DFT results

We ran r2SCAN on orthorhombic lithium indium diselenide and found that its density is 4.39 g/cm³, its energy above competing phases is -71 meV/atom and its cohesive energy is 3.31 eV/atom. When LiInSe2 (Pna21) is measured, the density is 4.47 g/cm³ (orthorhombic). When cadmium telluromolybdate (CdMoTeO₆) (P4̄2₁m, #113) is calculated with r2SCAN+D4, the density is 5.69 g/cm³ and the energy above competing phases is 1 meV/atom. Experimentally, it has a density of 5.682 g/cm³ (tetragonal, X-ray density).